Computed values

- La5Ir2Sn in Fmmm, no. 69, neutral tin self-interstitial, 32-atom supercell, elemental reference states: N12 (remark: doubtful: it includes the strain energy of another functional's geometry) formation energy -0.4 eV
- ZrAg5 in P4/mmm, no. 123: OFR2 computed band gap 0.0 eV
- Pt5PdCu4 (101) surface in P4/mmm, no. 123, 10.8 Å thick layer: r2SCAN+SOC (remark: doubtful: it includes the strain energy of another functional's geometry) surface energy 2.0 J/m²
- NiAlP, (110) film, about 12 Å thick (on the ordered crystal's own axes), with Ga for the outermost Al: SOGGA work function 4.6 eV
- Cu3AgAl3 in P1, no. 1: PET-MAD-S 1.6 (machine-learned potential) shear modulus (Hill average) 28.04 GPa, Young's modulus (Hill average) 77.33 GPa, highest zone-centre vibration of the computed cell 343.5 cm⁻¹, energy of mixing from Ag4Al3 and Cu4Al3 in the R3 structure 26.10 meV/atom, Poisson's ratio (Hill average) 0.379, longitudinal speed of sound in a polycrystal 4.703 km/s
- CoAuAgSn2 (11-20) surface in P3m1, no. 156, 6.5 Å thick layer: r²SCAN net magnetic moment 0.3 μB per atom
- Au2Ag3 in Immm: GGA-PBEsol density of states within about 0.2 eV of the Fermi level 0.259 states/eV per atom
- CaIn2SnBi2 (110) surface in Pmc2_1, no. 26, 12.7 Å thick layer: HSE density of states within about 0.2 eV of the Fermi level 0.273 states/eV per atom